We ran PBE on Li3Ga (Fm-3m, No. 225) and found that its N(E) within ~0.2 eV of EF is 0.401 states/eV per atom, its mean Fermi velocity ⟨vF⟩ is 8.071 10⁵ m/s, its Hill-averaged shear modulus GH is 16.45 GPa, its Young's modulus (Voigt–Reuss–Hill average) is 41.07 GPa, its elastic stiffness constant C11 is 35.67 GPa and its elastic stiffness constant C12 is 22.97 GPa. When T′-La2PdO4 (pressurized to 2 GPa) is calculated with PBE (remark: doubtful), the N(E) within ~0.2 eV of EF is 0.346 states/eV per atom. When Zr3GeSn2 (Cm, No. 8) is calculated with PBE, the N(E) within ~0.2 eV of EF is 0.421 states/eV per atom. We ran LDA on CoNiGeSi (Pmc21, No. 26) and found that its N(E) within ~0.2 eV of EF is 0.367 states/eV per atom. We ran r2SCAN on ordered Sn0.625Si0.375 (P3m1, No. 156) and found that its N(E) within ~0.2 eV of EF is 0.108 states/eV per atom. We ran r2SCAN+rVV10 on BiGaSb2Te6 (R3m, No. 160) (cell parameters taken from BiInSb2Te6) and found that its N(E) within ~0.2 eV of EF is 0.101 states/eV per atom. When Co2MoVP4 (P-6m2) (+3% uniaxial strain along [0001]) is calculated with PBEsol, the N(E) within ~0.2 eV of EF is 0.438 states/eV per atom, the strain energy per atom is 9.590 meV per atom and the uniaxial stress (+ tensile, − compressive) is 8.398 GPa. When TiTaRu2 (P4/mmm, No. 123) (-2% (110) biaxial strain) is calculated with PBEsol, the N(E) within ~0.2 eV of EF is 0.768 states/eV per atom, the mean Fermi velocity ⟨vF⟩ is 3.301 10⁵ m/s, the strain energy per atom is 14.44 meV per atom and the avg. in-plane stress (+ = tension) is -7.540 GPa. When L12 Fe3Pt (Pm-3m) is calculated with rSCAN, the N(E) within ~0.2 eV of EF is 0.978 states/eV per atom, the mean Fermi velocity ⟨vF⟩ is 3.056 10⁵ m/s, the spin polarization ratio near the Fermi energy is -78.46 % and the maximum site-projected spin moment is 3.035 μB. When it is measured, the ordered moment is 2.7 μB (ordered fcc, for Fe). When NbTi2Al6 (C222, No. 21) (cell parameters taken from NbW2Al6) is calculated with rSCAN, the N(E) within ~0.2 eV of EF is 0.996 states/eV per atom. We ran LDA on ordered In0.25Ga0.75Te (P3m1, No. 156) (remark: doubtful) and found that its N(E) within ~0.2 eV of EF is 0.025 states/eV per atom. When a sheet of Mo2Nb2Se3Te5 is calculated with PBEsol, the N(E) within ~0.2 eV of EF is 0.440 states/eV per atom. When CoNi4Cu5 (P-6m2) (+1.5% biaxial strain in the (0001) plane) is calculated with PBEsol, the N(E) within ~0.2 eV of EF is 0.931 states/eV per atom, the spin polarization ratio near the Fermi energy is -25.75 %, the maximum site-projected spin moment is 1.644 μB, the strain energy per atom is 5.754 meV per atom and the avg. in-plane stress (+ = tension) is 5.702 GPa. When CuAl4 (I4/mmm, No. 139) is calculated with PBEsol, the N(E) within ~0.2 eV of EF is 0.338 states/eV per atom. When CoNi3SiPb3 (Pm, No. 6) (cell parameters taken from CoNi3SiGe3) is calculated with PBE, the N(E) within ~0.2 eV of EF is 0.288 states/eV per atom. We ran LAK on TiTaC2 (R-3m) and found that its N(E) within ~0.2 eV of EF is 0.271 states/eV per atom and its mean Fermi velocity ⟨vF⟩ is 7.440 10⁵ m/s.